First-principles data

Ru4Ge3Si [R3, rhombohedral], -1% biaxial strain in the (11-20) plane / PET-MAD-S 1.6 (machine-learned potential) / E_strain 2.619 meV/atom / average in-plane stress (tensile positive) -3.008 GPa
WTe2, sheet, +3% biaxial strain in its plane / revPBE / E_strain 18.54 meV/atom / avg. in-plane σ2D (tension > 0) 2.692 N/m
HfSSe [P3m1], +3% biaxial strain in the (0001) plane / PET-OMat-S+D3(BJ) (machine-learned potential) / E_strain 18.59 meV/atom / average in-plane stress (tensile positive) 4.155 GPa
YAuCu4 [F-43m], +4.5% biaxial strain in the (001) plane, other dimensions held / SevenNet-l3i5 (machine-learned potential) / E_strain 44.33 meV/atom / average in-plane stress (tensile positive) 9.198 GPa
MoW3 [R-3m, rhombohedral], +2% biaxial strain in the (0001) plane, other dimensions held / MACE-MPA-0 (machine-learned potential) / E_strain 28.23 meV/atom / average in-plane stress (tensile positive) 13.21 GPa
BiSb3SeTe5 [R3m, rhombohedral], +1.5% shear strain between [100] and [010] / PBE+D3(BJ) / E_strain 0.661 meV/atom / stress in shear 0.452 GPa
BaSrTi2O6 (BST50) [P4/mmm, tetragonal], +3.6% biaxial strain in the (110) plane, other dimensions held / rigid-ion Morse (force field) / E_strain 32.60 meV/atom / average in-plane stress (tensile positive) 10.56 GPa
SnGe2Si2 [Cm], +1% biaxial strain in the (001) plane / GFN1-xTB (tight binding) / E_strain 1.734 meV/atom / average in-plane stress (tensile positive) 1.118 GPa
FeAl3Co4 [P4/mmm, tetragonal], +3% biaxial strain in the (100) plane / EAM (force field) / E_strain 7.585 meV/atom / average in-plane stress (tensile positive) 3.081 GPa
VScSiGe [Pmc21, orthorhombic], -2.4% biaxial strain in the (100) plane, other dimensions held / PET-MAD-S 1.6 (machine-learned potential) / E_strain 17.09 meV/atom / average in-plane stress (tensile positive) -7.569 GPa
MoWTe4, isolated sheet, +6% uniaxial strain along a shortest lattice vector / DFT-PBE (remark: doubtful) / E_strain 27.01 meV/atom
GeSiO4 [Cmmm, orthorhombic], +3% uniaxial strain along [010], other dimensions held / r2SCAN0 (remark: doubtful: it includes the strain energy of another functional's geometry) / E_strain 25.40 meV/atom
In3Ni2 [P-3m1, trigonal], +1% biaxial strain in the (0001) plane / DFT (LDA) (remark: doubtful) / E_strain 2.653 meV/atom
WC-type niobium mononitride [P-6m2, hexagonal], +2% biaxial strain in the (0001) plane, other dimensions held / PET-MAD-S 1.6 (machine-learned potential) / E_strain 17.25 meV/atom / average in-plane stress (tensile positive) 12.55 GPa
NbAgS3 [R3c, rhombohedral], +1.2% uniaxial strain along [1-100] / MACE-MPA-0+D3(BJ) (machine-learned potential) / E_strain -12.52 meV/atom / stress along the uniaxial loading direction (positive for tension) 0.848 GPa
Sn2Ba3As4 [P21/c, monoclinic], +3.6% uniaxial strain along [001] / DFT (LDA) / E_strain 6.257 meV/atom / stress along the uniaxial loading direction (positive for tension) 1.817 GPa
W8Ti2ZrHf [P3m1, trigonal], +2.4% biaxial strain in the (0001) plane / PET-MAD-S 1.6 (machine-learned potential) / E_strain 21.54 meV/atom / average in-plane stress (tensile positive) 7.961 GPa
W2S3Se [Cm, monoclinic], +1% biaxial strain in the (100) plane / PBE+D3(BJ) / E_strain 2.907 meV/atom / average in-plane stress (tensile positive) 2.718 GPa
PtS [P42/mmc], +1.8% shear strain between [110] and [001] / DFT-r2SCAN / E_strain 0.547 meV/atom / stress in shear 0.522 GPa
HfZrO4 (HZO) [P-4m2, tetragonal], +1.6% uniaxial strain along [110], other dimensions held / MACE-MPA-0 (machine-learned potential) / E_strain 4.073 meV/atom / stress along the uniaxial loading direction (positive for tension) 6.992 GPa
Y3Ge6N11 [P4bm, tetragonal], +0.5% biaxial strain in the (001) plane / DFT-PBEsol / E_strain 0.317 meV/atom / average in-plane stress (tensile positive) 0.979 GPa
Zn5HgTe6 [Cm, monoclinic], -1% biaxial strain in the (100) plane / PET-MAD-S 1.6+D3(BJ) (machine-learned potential) / E_strain 1.894 meV/atom / average in-plane stress (tensile positive) -1.025 GPa
W2MoSi6 [C2/m], -1.5% uniaxial strain along [100] / PET-OMat-S (machine-learned potential) / E_strain 4.150 meV/atom / stress along the uniaxial loading direction (positive for tension) -6.578 GPa
wurtzite MgO [P63mc], +2.25% shear strain between [1-100] and [11-20] / PET-OMAD-S (machine-learned potential) / E_strain 0.806 meV/atom / stress in shear 0.971 GPa